one-shot HSE06 on r²SCAN+rVV10 orbitals and geometries run on isolated HfO2(111) slab of 3 cation planes built from the cubic P-43m phase, bare slab, symmetry preserved (remark: not checked against measurements; keeps its phase only while its symmetry is held; the k-mesh can miss a band edge) finished: ionization energy of the surface with the higher vacuum level = 7.85 eV, ionisation potential referenced to the lower of the two faces' vacuum levels = 7.82 eV, χ (face with higher E_vac) = 1.96 eV, electron affinity relative to the lower of the film's two vacuum levels = 1.93 eV, calculated band gap Eg (counting any surface states) = 5.89 eV
r²SCAN+rVV10 run on isolated slab with 5 metal-atom layers built from bulk ferroelectric Pca21 Hf0.5Zr0.5O2 in the (111) orientation, [001] polar axis, Hf and Zr on alternating atomic planes, coverage per 45 Å² of 1 NH2⁻ (positive face) and 1 H⁺ (negative face) (remark: not checked against measurements; sensitive to the arrangement of H; the k-mesh can miss a band edge) finished: ionization energy at the positive polar face = 6.10 eV, ionization potential of the negatively polarized surface = 5.89 eV, depth of the conduction band minimum below the vacuum level of the positive polar face = 2.09 eV, electron affinity E_vac − EC on the side with negative bound polarization charge = 1.88 eV, calculated band gap Eg (counting any surface states) = 4.01 eV